Simulation summary

[ωB97X-D3(BJ)] gaseous Co(EtCp)F, name: (ethylcyclopentadienyl)fluorocobalt: Hirshfeld charge on the Co atom = 0.39 e, Hirshfeld charge on the ethylcyclopentadienyl ligand = -0.03 e, Hirshfeld charge on the F atom = -0.36 e, Hirshfeld spin population on the Co atom = 2.60, Hirshfeld spin population on the ethylcyclopentadienyl ligand = 0.29, Hirshfeld spin population on the F atom = 0.11